First-principles data

Compound & Symmetry & Theory & Remark & top zone-centre optical mode [cm^-1] \\
\hline
O2 S1 Sr1 Zr1 & #99 & r2SCAN & without LO-TO splitting & 502 \\
Bi3 In1 S6 & #160 & rVV10 & without LO-TO splitting & 259 \\